Calculated properties

Formula  Space group  System  Functional  Remark  Result
Ca3Zr3Sn2C2  P-4m2  +1% biaxial strain in the (100) plane, other dimensions held  SevenNet-0 (machine-learned potential)  -  energy relative to the unstrained cell 2.346 meV/atom; mean in-plane stress, positive in tension 1.709 GPa
ordered W0.75Mo0.25O3  P4, No. 75  under biaxial strain of -0.75% in the (001) plane  MACE-MPA-0 (machine-learned potential)  without LO-TO splitting  highest zone-center phonon frequency 1026 cm⁻¹